We ran r²SCAN on the orthorhombic AsAu3Sr2(0 3 1) surface (space group No. 44) and found that its surface energy per unit area is 0.84 J m-2.
We ran a symmetry test for piezoelectricity on Mg3FeO4 (space group Pm-3m) and found that its highest piezoelectric coupling k² for thickness-longitudinal vibration is 0.0 %, its maximum longitudinal piezoelectric coefficient d33 is 0.0 pC/N, its magnitude of the longitudinal piezoelectric coefficient d33 along c is 0.0 pC/N, its largest e33 over all crystal orientations is 0.00 C/m2, its largest transverse piezoelectric stress coefficient e31,f of a film clamped in plane is 0.00 C/m2 and its g33,max is 0.0 mV m/N.